MgLaNO in Pmc21 / BEEF-vdW / calculated E_g 1.1 eV